DFT results

DFT-PBEsol predicts that Au3Ta in #194 has a phonon-limited basal-plane resistivity at 300 K of 61.17 micro-ohm cm, a 300 K lattice-scattering resistivity along c of 71.39 micro-ohm cm, an electron-phonon mass enhancement parameter λ of 0.732 and an electron MFP at 300 K of 2.492 nm.
DFT-PBEsol gives NiP2W in #194 a phonon-limited basal-plane resistivity at 300 K of 22.09 micro-ohm cm, a 300 K lattice-scattering resistivity along c of 19.79 micro-ohm cm, an electron-phonon mass enhancement parameter λ of 0.289 and an electron MFP at 300 K of 10.84 nm.
DFT (r2SCAN) predicts that SrZn in #166 has a phonon-limited basal-plane resistivity at 300 K of 29.31 micro-ohm cm, a 300 K lattice-scattering resistivity along c of 30.73 micro-ohm cm, an electron-phonon mass enhancement parameter λ of 0.423 and an electron MFP at 300 K of 6.657 nm.
DFT (r2SCAN) gives AgNi2Sn2 in #156 a phonon-limited basal-plane resistivity at 300 K of 8.548 micro-ohm cm, a 300 K lattice-scattering resistivity along c of 17.68 micro-ohm cm, an electron-phonon mass enhancement parameter λ of 0.199 and an electron MFP at 300 K of 14.20 nm.
Experimentally, MgB2 (P6/mmm) has a resistivity of 10 μΩ cm (AlB2 type, 300 K, clean sample) and an electron–phonon coupling constant of 0.9 (by McMillan's formula, from measured Tc and average phonon energy, mu* = 0.1 assumed). DFT-PBEsol predicts that AlB2-type MgB2 in P6/mmm (remark: doubtful) has a phonon-limited basal-plane resistivity at 300 K of 5.908 micro-ohm cm, a 300 K lattice-scattering resistivity along c of 5.595 micro-ohm cm and an electron-phonon mass enhancement parameter λ of 0.593.
DFT (r2SCAN) predicts that Hf4N3 in #139 has a phonon-limited basal-plane resistivity at 300 K of 46.76 micro-ohm cm, a 300 K lattice-scattering resistivity along c of 42.26 micro-ohm cm, an electron-phonon mass enhancement parameter λ of 0.801 and an electron MFP at 300 K of 3.804 nm.
DFT (r2SCAN) predicts that AsGa2N in #160 (P = 3 GPa) has a phonon-limited basal-plane resistivity at 300 K of 38.40 micro-ohm cm, a 300 K lattice-scattering resistivity along c of 74.40 micro-ohm cm, an electron-phonon mass enhancement parameter λ of 0.230 and an electron MFP at 300 K of 14.81 nm.
DFT (r2SCAN) gives CHfSeZr in #160 (keeping the HfZrCS lattice) (remark: doubtful) a phonon-limited basal-plane resistivity at 300 K of 23.52 micro-ohm cm, a 300 K lattice-scattering resistivity along c of 52.10 micro-ohm cm, an electron-phonon mass enhancement parameter λ of 0.074 and an electron MFP at 300 K of 36.47 nm.
DFT (r2SCAN) gives AlCuPt2 in #123 a phonon-limited basal-plane resistivity at 300 K of 12.41 micro-ohm cm, a 300 K lattice-scattering resistivity along c of 9.009 micro-ohm cm, an electron-phonon mass enhancement parameter λ of 0.172 and an electron MFP at 300 K of 19.61 nm.
DFT (r2SCAN) gives Zr6Ge2Al in P-62m a phonon-limited basal-plane resistivity at 300 K of 168.4 micro-ohm cm, a 300 K lattice-scattering resistivity along c of 52.21 micro-ohm cm, an electron-phonon mass enhancement parameter λ of 0.730 and an electron MFP at 300 K of 2.209 nm.
DFT-PBEsol predicts that AlCaCu in #129 (keeping the CaPtAl lattice) has a phonon-limited basal-plane resistivity at 300 K of 8.478 micro-ohm cm, a 300 K lattice-scattering resistivity along c of 38.82 micro-ohm cm, an electron-phonon mass enhancement parameter λ of 0.328 and an electron MFP at 300 K of 10.61 nm.
DFT (r2SCAN) predicts that MoW3 in #129 (keeping the Ta3Mo lattice) has a phonon-limited basal-plane resistivity at 300 K of 8.358 micro-ohm cm, a 300 K lattice-scattering resistivity along c of 9.704 micro-ohm cm, an electron-phonon mass enhancement parameter λ of 0.325 and an electron MFP at 300 K of 12.85 nm.
DFT-PBEsol gives CaPt2TiY in #119 (keeping the CaScTiPt2 lattice) a phonon-limited basal-plane resistivity at 300 K of 59.31 micro-ohm cm, a 300 K lattice-scattering resistivity along c of 67.28 micro-ohm cm, an electron-phonon mass enhancement parameter λ of 0.470 and an electron MFP at 300 K of 3.318 nm.
DFT (r2SCAN) gives Al4CuMo in #123 a phonon-limited basal-plane resistivity at 300 K of 23.37 micro-ohm cm, a 300 K lattice-scattering resistivity along c of 23.51 micro-ohm cm, an electron-phonon mass enhancement parameter λ of 0.404 and an electron MFP at 300 K of 6.863 nm.
DFT (r2SCAN) predicts that C4HfNbTi2 in #99 (keeping the Ti2TaNbC4 lattice) has a phonon-limited basal-plane resistivity at 300 K of 19.26 micro-ohm cm, a 300 K lattice-scattering resistivity along c of 15.65 micro-ohm cm, an electron-phonon mass enhancement parameter λ of 0.437 and an electron MFP at 300 K of 8.386 nm.
DFT (r2SCAN) predicts that molybdenum monoarsenide in #187 ([0001] axis strained uniaxially by -3%) has a phonon-limited basal-plane resistivity at 300 K of 15.56 micro-ohm cm, a 300 K lattice-scattering resistivity along c of 11.37 micro-ohm cm, an electron-phonon mass enhancement parameter λ of 0.246 and an electron MFP at 300 K of 9.019 nm.
DFT (r2SCAN) gives Nb2PSi in #99 a phonon-limited basal-plane resistivity at 300 K of 24.34 micro-ohm cm, a 300 K lattice-scattering resistivity along c of 120.4 micro-ohm cm, an electron-phonon mass enhancement parameter λ of 0.583 and an electron MFP at 300 K of 4.590 nm.
DFT (r2SCAN) gives Nb5Ta2Ti in #139 a phonon-limited basal-plane resistivity at 300 K of 32.19 micro-ohm cm, a 300 K lattice-scattering resistivity along c of 33.08 micro-ohm cm, an electron-phonon mass enhancement parameter λ of 1.552 and an electron MFP at 300 K of 1.739 nm.
DFT-PBEsol gives ZnIn2 in I4/mcm (on the lattice of AgIn2) a phonon-limited basal-plane resistivity at 300 K of 10.32 micro-ohm cm, a 300 K lattice-scattering resistivity along c of 10.57 micro-ohm cm, an electron-phonon mass enhancement parameter λ of 0.759 and an electron MFP at 300 K of 8.517 nm.
DFT (r2SCAN) gives Al2TiZn in #139 a phonon-limited basal-plane resistivity at 300 K of 18.55 micro-ohm cm, a 300 K lattice-scattering resistivity along c of 18.46 micro-ohm cm, an electron-phonon mass enhancement parameter λ of 0.382 and an electron MFP at 300 K of 5.684 nm.
DFT-PBEsol predicts that CO2Zr6 in #162 (remark: doubtful) has a phonon-limited basal-plane resistivity at 300 K of 144.1 micro-ohm cm, a 300 K lattice-scattering resistivity along c of 115.6 micro-ohm cm, an electron-phonon mass enhancement parameter λ of 1.080 and an electron MFP at 300 K of 1.410 nm.
DFT (r2SCAN) predicts that LaPtIrGe2 in I-4m2 has a phonon-limited basal-plane resistivity at 300 K of 85.36 micro-ohm cm, a 300 K lattice-scattering resistivity along c of 52.51 micro-ohm cm, an electron-phonon mass enhancement parameter λ of 0.887 and an electron MFP at 300 K of 3.514 nm.
DFT (r2SCAN) gives Cu2HfIr in #123 a phonon-limited basal-plane resistivity at 300 K of 20.39 micro-ohm cm, a 300 K lattice-scattering resistivity along c of 50.26 micro-ohm cm, an electron-phonon mass enhancement parameter λ of 0.450 and an electron MFP at 300 K of 4.458 nm.
DFT-PBEsol gives SbScSr in #129 (remark: doubtful) a phonon-limited basal-plane resistivity at 300 K of 98.73 micro-ohm cm, a 300 K lattice-scattering resistivity along c of 137.1 micro-ohm cm, an electron-phonon mass enhancement parameter λ of 0.351 and an electron MFP at 300 K of 3.245 nm.